PBEsol run on Ga2ZnPoTe3 [Cm] finished: mean separation ⟨d⟩ between polonium and its 3 closest neighbors = 2.724 angstrom, mean separation ⟨d⟩ between tellurium and its 3 closest neighbors = 2.646 angstrom